Computed values

## amorphous InGaZnO4, O atom (bonded to 2 In and 2 Zn; 3.89 Å from the defect) at interstitial H (charge +1; as a hydroxyl; nearest metals Zn at 2.2 Å, In at 2.5 Å, In at 2.6 Å, Ga at 2.6 Å and In at 2.7 Å)
r2SCAN results
remark: such values missed their lab check; a learned potential made the glass
quadrupole coupling C_Q of ¹⁷O: -1.67 MHz
field-gradient asymmetry η: 0.51